Computed values

| crystal | space group | system | functional | remark | result | observed |
|---|---|---|---|---|---|---|
| ordered In0.25Ga0.5Al0.25P (010) surface | Cm | 5.9 Å thick | DFT (PBEsol) | - | E_surf 0.79 J/m^2 | - |
| AlGaO3 | R3c | Ti incorporated on the Ga sublattice (Ti_Ga), site fraction 1/8 | DFT (PBE) | - | lattice parameter along the a axis 4.950 Å; cell length c 13.36 Å; average bond length at the dopant site (6 nearest neighbors) 2.051 Å; relative change in volume per atom 0.699 % | - |
| HfMoP2 | Imm2 | (010) surface, 8.6 Å film | DFT (PBE) | - | workfunction 4.50 eV | - |
| C49-TiSi2 (001) surface | - | 7.1 Å thick | DFT (PBEsol) | - | E_surf 1.88 J/m^2 | - |
| Cu2CsBr3 | Cmcm | neutral Cu on the Br site (Cu_Br) (4-fold site), 24-atom cell, μi = μi(pure element) | DFT-LDA | doubtful: it includes the strain energy of another functional's geometry | formation energy 3.66 eV | - |
| PdNiGeSi | P21/m | - | DFT (PBEsol) | - | closest atom–atom distance 2.334 Å | - |
| wurtzite CdS (10-10) surface | P6_3mc | 3.6 Å thick | PET-OMAD-S+D3(BJ) (machine-learned potential) | - | E_surf 0.52 J/m^2 | - |
| ordered Hf0.5Zr0.25Ti0.25O2 | Pm | - | HSE06 hybrid DFT | - | theoretical largest energy gap near the Fermi level 4.711 eV; theoretical E_gap (HOMO-LUMO) 4.711 eV | - |
| ordered Sn0.375Si0.375Ge0.25 | Cm | - | SCAN | - | V/N 26.0 A^3/atom | - |
| L10 PdFe (110) surface | - | 9.4 Å thick | BLYP | - | workfunction 4.03 eV | - |
| Ga3SeS2 | C2/m | two-dimensional (2D) nanosheet, 3-layer-thick film | DFT-LDA | - | ionization energy 5.63 eV | - |
| InAs | R-3m | (111) biaxial strain, ε∥ = +0.8% | DFT (PBEsol) | - | lattice parameter along the a axis 4.030 Å; cell length c 9.706 Å | - |
| ordered In0.5Ga0.5As (100) surface | Pmn2_1 | 8.3 Å thick | PW91 | doubtful: it includes the strain energy of another functional's geometry | E_surf 0.47 J/m^2 | - |
| rock-salt ZnO | Fm-3m | neutral O vacancy, 32-atom cell, Zn-rich | PET-OMat-S (machine-learned potential) | - | formation energy 1.45 eV | - |
| ZrN | Cmcm | neutral N vacancy, under +2.25% of biaxial strain in the (10-10) plane, 32-atom cell, Zr-rich | PET-OMat-S (machine-learned potential) | - | formation energy -0.03 eV | - |
| Hf2SeTe3 | P3m1 | neutral Te vacancy (site 3 of 3), 24-atom cell | PBE+D3(BJ) | - | density of states within about 0.4 eV of the Fermi energy 0.336 states/eV per atom | - |
| Sc2YLaO6 | Cm | - | DFT-LDA | - | me* 1.36 m₀ | - |
| SnGeSe4 | - | sheet | DFT-LDA | - | electron affinity (EA) 5.77 eV | - |
| ordered Al0.75Ga0.25P0.5As0.5 | Pm | - | GFN1-xTB (tight binding) | - | bulk modulus B 67 GPa | - |
| ordered Sc0.6In0.4N | I4/mmm | - | DFT (PBE) | - | E_form -0.97 eV atom⁻¹ | - |
| WC-type MoN (11-20) surface | - | 7.1 Å thick | rev-vdW-DF2 | - | E_surf 2.42 J/m^2 | - |
| MoSeTe | P-3m1 | two-dimensional (2D) nanosheet, 3-layer-thick film | HSE06@PBE | doubtful | ionization energy 4.37 eV | - |
| AlIn2AsSb2 | Imm2 | - | r2SCAN meta-GGA | - | E_form -0.30 eV atom⁻¹ | - |
| beta-MnNi | - | - | BLYP | - | theoretical Eg 0.00 eV | MnNi (L1_0, P4/mmm): band gap 0 eV (a metal, no gap) |